The reaction Ti-O + H2S → Ti-SH + H-O of one molecule with one Ti-O bond in TiO2 in the amorphous state (reacting Ti–O bond of 1.88 Å, one selected for a low-lying TS, attacked Ti 6-fold coordinated by O, leaving O with 3 Ti neighbours at 94° and 131° to the bond, molecule not yet present) was studied in r2SCAN+rVV10 (remark: a learned potential made the glass), where its attacked-Ti Bader charge equals 2.30 e and its net atomic charge of the leaving O from Bader analysis equals -1.18 e. Within r2SCAN ΔSCF on r2SCAN+rVV10 geometries, a Si atom (bonded to 3 H and N) of intact adsorbed SiH3(NEt2) on Ir(111)-(2×2)-O (θ = 1/4, fcc sites) (areal coverage of 0.98 per square nanometer) (remark: its lab check passed, but had no case like this; at best metastable, as a reacted form is lower) is found to have a Si 2p3/2 core-level binding energy (CLBE, Fermi-level reference, aligned to one measured peak) of 100.70 eV. Within r2SCAN+rVV10, the reaction Al-O + NH3 → Al-NH2 + H-O of one molecule with one Al-O bond in amorphous LaAlO3 (at one 1.78 Å bond picked for a low transition state, with the attacked Al bonded to 4 O, and the leaving O to 2 Al and 2 La at angles of 99°, 109° and 136° to the bond) (remark: this method missed its lab check on reaction energies; a learned potential made the glass; other bonds change too; the search is unsure in glasses with a metal; includes a lasting rearrangement of the glass) is found to have a ΔG_rxn (25 °C, each gas at 1 bar) of 0.82 eV, a ΔG_rxn (400 °C, each gas at 1 bar) of 1.44 eV and a ΔG_rxn (900 °C, each gas at 1 bar) of 2.21 eV. Fe_i diffusion in 3C-silicon carbide (path: the lowest for long-range travel, charge +2) was studied in hybrid DFT (HSE06) (remark: a change of spin could lower the barrier; not checked against measurements), where its migration barrier equals 2.58 eV, its pressure derivative of the migration barrier, dE_m/dP equals 8.5 Å^3, its lowest slope of migration energy vs. tensile biaxial strain in the (001) plane among hop orientations equals -176 meV/%, its dE_m/dε for in-plane biaxial strain, (001) plane (ε > 0 in tension, max. over orientations) equals -154 meV/%, its minimum strain derivative of the migration barrier over orientations, uniaxial stress along [110] (tensile strain positive) equals -174 meV/% and its maximum strain derivative of the migration barrier over orientations, uniaxial stress along [110] (tensile strain positive) equals 7 meV/%.